{"compound": "MoSi2", "space_group": "I4/mmm", "system": "Na migration by the interstitial mechanism", "method": "r²SCAN", "local magnetic moment on Na in the most stable configuration [Bohr magnetons]": 0.0, "relaxation volume Ω_rel of the lowest-energy state [Å³]": 23.5, "nearest sodium-silicon separation in the lowest-energy state [Å]": 2.24, "nearest sodium-molybdenum separation in the lowest-energy state [Å]": 2.49}
{"compound": "amorphous SiO₂ surface with an OH density of 4.1 nm⁻²", "system": "reaction Ru(PhEt)(Et-chd) → Ru(PhEt)* + Et-chd (Ru(PhEt)(Et-chd) = (1-ethyl-1,4-cyclohexadiene)(ethylbenzene)ruthenium) at a full inhibitor layer of acetic acid (bound by AcOH + OH* → C2H3O2* + H2O; 3.4 per nm²), less one molecule per cell,, A = 1.45 nm², P = 10 Pa", "method": "transition-state theory on optB88-vdW//r2SCAN+rVV10", "remark": "not checked against measurements; from a constrained structure, not a true saddle; one patch of a glass that a learned potential made; the constraint may raise the top; the slab has a lower form; the true top may be higher; with estimated vibrations", "log10 of the reaction probability per impingement at T = 250 °C": -19.5}
{"compound": "amorphous In₂O₃ (a-In₂O₃)", "system": "H atom (of a hydroxyl; nearest O at 0.972 and 2.46 Å; its O has In at 2.24 Å (which has 5 O), In at 2.31 Å (6 O), In at 2.44 Å (5 O)) at interstitial H (charge -1; as a hydroxyl; nearest metals In at 2.6 Å, In at 2.7 Å, In at 2.7 Å, In at 3.2 Å and In at 3.2 Å)", "method": "HSE06 on r2SCAN geometries", "remark": "such values missed their lab check, which had only other elements; a learned potential made the glass; it may ionize in a larger cell; metals trap two of the electrons, and in HSE06 such forms are almost never as stable as charge +1; includes a lasting rearrangement of the glass", "²H QCC (C_Q) [MHz]": 0.285, "electric-field-gradient (EFG) asymmetry η": 0.03}
{"compound": "polar tetragonal (P4mm) BaTiO₃(001) slab between the (001) faces of two short-circuited platinum electrodes", "system": "13 cation planes thick, ending in TiO2, fcc Pt strained to fit the film, abrupt single-domain model, at the interface that the polarization points toward", "method": "r2SCAN+rVV10", "remark": "not checked against measurements", "area-normalised count of contacts from film oxygen to electrode platinum [per nm²]": 12.7, "shortest distance from a film oxygen atom to an electrode platinum atom [Å]": 2.14, "avg. contact length, film O to electrode Pt [Å]": 2.14, "area-normalised count of contacts from film titanium to electrode platinum [per nm²]": 25.4, "shortest distance from a film titanium atom to an electrode platinum atom [Å]": 2.83, "avg. contact length, film Ti to electrode Pt [Å]": 2.83}
{"compound": "gaseous GeCl3(NEt2)⁻", "system": "doublet, anion of: trichloro(diethylamino)germane", "method": "ωB97X-D3(BJ)", "distance from the Ge centre to the nearest ligand Cl atom [Å]": 2.258, "longest Ge(center)–Cl(ligand) distance [Å]": 2.375, "interatomic distance d(Ge-N) [Å]": 1.847, "min ∠Cl-Ge-Cl [deg]": 99, "max. bond angle Cl-Ge-Cl [deg]": 149, "θ_min(Cl–Ge–N) [deg]": 98}
{"compound": "clean Cu(111)", "system": "reaction RuO4 → RuO3* + O* at a full inhibitor layer of 3-hexyne (bound by hexyne → C6H9* + ½ H2; 2.7 per nm²), A = 1.48 nm², P = 10 Pa", "method": "transition-state theory on r2SCAN+rVV10", "remark": "not checked against measurements; the inhibitors move aside, over an unknown barrier; the product can fall back, so it assumes a further step that takes 1 s; with estimated vibrations", "log10 of the net rate per site in s⁻¹ at 150 °C, for this reaction in the absence of competing ones": -3.4, "log10 of the net rate per site in s⁻¹ at 250 °C, for this reaction in the absence of competing ones": -2.6, "log10 of the net rate per site in s⁻¹ at 350 °C, for this reaction in the absence of competing ones": -2.1}
{"compound": "Ru(CH3NC(CH2)NCH3)(Me-amd)(CO)2 adsorbed on Ru(10-11)", "system": "Me-amd: N,N'-dimethylacetamidinate", "method": "rev-vdW-DF2", "max. Ru-C bond length (adsorbate) [Å]": 1.96, "max. C-O bond length (adsorbate) [Å]": 1.25}
{"compound": "Sr substituting for Pb at the 180° domain wall on (100) in tetragonal PbTiO₃", "system": "epitaxially strained to SrTiO₃ (a and b fixed), charge state q = 0, defect at fractional coordinates (0, 0, 0) of the non-polar parent cell, one defect per 65 Å² of wall, planar wall motion", "method": "r2SCAN+rVV10", "remark": "not checked against measurements", "domain-wall step barrier through the defect, easier direction [eV]": 0.249, "Ea for the wall step through the defect, harder direction [eV]": 0.367, "overall activation energy for the domain wall to cross the defect, easier direction [eV]": 0.442, "overall DW propagation barrier across the defect site (harder direction) [eV]": 0.448, "Eb of the pristine domain wall (same wall area) [eV]": 0.317}
{"compound": "hydrogen interstitial close to the amorphous Al₂O₃/amorphous SiO₂ interface", "system": "amorphous Al₂O₃ layer, 4.9 Å away from interface 2, bonded to 1 oxygen when the charge is +1 and to 2 aluminum when it is -1", "method": "r²SCAN", "remark": "one site in one model; includes a wider rearrangement of the stack; the H stays a proton, with its electrons on the stack's own atoms; not converged with the cell's size; the same calculation in HSE06 missed its lab check", "U_eff (q = 0) [eV]": -3.19}
{"compound": "Ta₃₀Al₄₅C₂₅ (amorphous)", "system": "rapidly cooled from the melt, vibrations excluded", "method": "PBEsol + Kubo-Greenwood", "remark": "the same calculation in r2SCAN missed its lab check on glasses; some light atoms bonded to each other; a learned potential made the glass", "residual resistivity [μΩ cm]": 179}
{"compound": "bond-breaking step that turns adsorbed CH₃NCH₂ into adsorbed CH₂NCH₂ plus hydrogen adatom on Hf/N-terminated HfN(100)", "method": "r2SCAN+rVV10//rev-vdW-DF2", "remark": "the same calculation in rev-vdW-DF2 missed its lab check; the program warned about an electronic state", "ETS − EIS, with the adsorbed reactant as initial state [eV]": 0.57, "transition-state energy referenced to the vapour-phase reactant [eV]": -1.86}
{"compound": "SiH₄ on Br-precovered Mo(110) (6.2 Br/nm²)", "system": "simulation cell of 1.12 nm² in the surface plane", "method": "rev-vdW-DF2", "remark": "this method missed its lab check on clean surfaces; an adsorbed state may be short-lived; it may split as it lands", "adsorption energy E_ads (negative = bound) [eV]": -1.28, "change in adsorbate binding energy from the clean surface (positive = weakened, negative = strengthened) [eV]": 1.17}
{"compound": "the (301) twin boundary in MnP-type NiSi", "method": "r2SCAN + Landauer transport", "remark": "this method missed its lab check on pure metals' clean boundaries; may not be converged", "specific resistance [fΩ m²]": 1.21, "R̄ [%]": 44.1, "areal Landauer conductance [×10¹⁵ S/m²]": 0.3636}
{"compound": "anatase TiO2 with 1 Y for Ti and 1 interstitial Li in 8 formula units", "system": "lowest arrangement found, stress-free, space group P1, the ideal anatase cell's axes a ≤ b", "method": "PBEsol on r2SCAN+rVV10 geometries", "remark": "this method missed its lab check; functionals give different space groups", "a-axis high-frequency permittivity ε∞": 6.05, "high-frequency dielectric constant along b": 6.00, "cc component of the high-frequency dielectric tensor ε∞": 5.51}
{"compound": "CH₃F on NH-terminated TiN(111), with 1 ML NH in the next-layer N sites", "system": "associative (non-dissociative) adsorption at 1.08 nm⁻²", "method": "r2SCAN+rVV10", "remark": "an idealized termination", "adsorbate charge state from Bader charge analysis (net charge, electron gain negative) [e]": -0.01, "work function change upon adsorption [eV]": -0.12}
{"compound": "isolated neutral He–Ti diatomic system", "system": "lowest potential curve found, separated-atom asymptote set to zero", "method": "scalar-relativistic MP2", "remark": "not checked against measurements", "pair potential V(r) at r = 0.6 Å [eV]": 76.57, "pair potential V(r) at r = 0.7 Å [eV]": 48.57, "pair potential V(r) at r = 0.8 Å [eV]": 31.96, "pair potential V(r) at r = 0.9 Å [eV]": 21.18, "pair potential V(r) at r = 1 Å [eV]": 13.96, "pair potential V(r) at r = 1.1 Å [eV]": 9.142}